When MgPtCuAl [F-43m] is calculated with r2SCAN meta-GGA, the shear modulus of elasticity is 49.5 GPa, the Young's modulus is 133 GPa, the Poisson's ratio ν is 0.34, the crystallographic density Dx is 8.96 g/cm^3, the bulk modulus under hydrostatic loading is 138 GPa and the universal anisotropy is 2.8.